reaction ZrF₄* + AlCl₃* → AlCl₃F* + ZrF₃* on Al-terminated D023-ZrAl₃(110)
functional: harmonic transition-state theory on RPBE//rev-vdW-DF2
log10 of the forward rate constant in s⁻¹ (200 °C, per site at unit coverages): 0.4
log10 of the forward rate constant in s⁻¹ (300 °C, per site at unit coverages): 2.6
log10 of the forward rate constant in s⁻¹ (400 °C, per site at unit coverages): 4.2
log10 of the backward rate constant in s⁻¹ (300 °C, per site at unit coverages): 9.6

reaction IrCp(CO)2* → IrCp(CO)* + CO* on Ir(111) precovered with 1.2 (Cp) per nm², A = 1.61 nm²
functional: harmonic transition-state theory on r2SCAN+rVV10//rev-vdW-DF2
remark: the same calculation in rev-vdW-DF2 missed its lab check on clean surfaces' barriers; an adsorbate's ring lies on the surface, and has nearly left its metal; may be too fast, as any rise to the separated fragments isn't counted
log10 of the forward rate constant in s⁻¹ (200 °C): 8.8
log10 of the forward rate constant in s⁻¹ (300 °C): 9.6
log10 of the forward rate constant in s⁻¹ (400 °C): 10.1